When Au$_{4}$Ge$_{4}$Bi$_{3}$Sb (P3m1) is calculated with HSE06 (remark: doubtful: the cell and its end members may not have kept one structure), the energy of mixing from AuGeBi and AuGeSb in the P3m1 structure is 3.844 meV/atom.